Calculated properties

When tetragonal hafnium niobium nitride (HfNbN2) (P4/mmm) is calculated with RPBE+SOC, the DOS near EF (about ±0.2 eV) is 0.426 states/eV per atom. When Pd3Ir3GeSi2 (P-6) is calculated with RPBE, the DOS near EF (about ±0.2 eV) is 0.657 states/eV per atom. When orthorhombic zirconium titanium tantalum silicide (ZrTiTa2Si2) (Amm2) (at 12 GPa) is calculated with r2SCAN, the DOS near EF (about ±0.2 eV) is 0.698 states/eV per atom. We ran r2SCAN on orthorhombic rhodium iridium oxide (RhIrO4) (Cmmm) (+1.12% shear strain between [100] and [001]) and found that its DOS near EF (about ±0.2 eV) is 0.513 states/eV per atom, its ΔE vs. the undeformed cell is 0.514 meV per atom and its shear stress component is 1.384 GPa. We ran r2SCAN on trigonal titanium molybdenum nitride (TiMoN2) (P-3m1) (on the lattice of ZrMoN2) and found that its DOS near EF (about ±0.2 eV) is 0.398 states/eV per atom and its average vF is 3.039 10⁵ m/s. When PdSn (Pnma) (+2% biaxial strain in the (100) plane) is calculated with PBEsol, the DOS near EF (about ±0.2 eV) is 0.261 states/eV per atom and the mean in-plane stress σ∥ (positive = tensile) is 1.870 GPa. When tetragonal yttrium silver phosphide (YAg2P2) (I4/mmm) is calculated with PBEsol, the DOS near EF (about ±0.2 eV) is 0.381 states/eV per atom. In the lab, Fe0.5Ni0.5 (alloy, Fm-3m) shows an ordered moment of 2.54 μB (single crystal, for Fe, 300 K, disordered, neutron scattering). When tetrataenite (NiFe) is calculated with rSCAN, the DOS near EF (about ±0.2 eV) is 0.600 states/eV per atom, the average vF is 5.313 10⁵ m/s, the spin polarisation of the electronic states near the Fermi level is -56.19 % and the highest spin magnetic moment among all atomic sites is 2.904 Bohr magnetons. In the lab, ReB2 (P63/mmc) shows a melting point of 2400 °C. When hexagonal ReB2 (P63/mmc) is calculated with r2SCAN, the DOS near EF (about ±0.2 eV) is 0.196 states/eV per atom and the melting point is 2583 K. When C49-TiSi2 (+1.5% uniaxial strain along [010]) is calculated with PBEsol, the DOS near EF (about ±0.2 eV) is 0.263 states/eV per atom, the ΔE vs. the undeformed cell is 1.627 meV per atom and the uniaxial stress (+ tensile, − compressive) is 2.721 GPa. We ran PBE+SOC on NbN (P-62m) and found that its DOS near EF (about ±0.2 eV) is 0.150 states/eV per atom. We ran PBE on monoclinic ordered Hf0.5Ti0.5Si (P21/m) and found that its DOS near EF (about ±0.2 eV) is 0.289 states/eV per atom.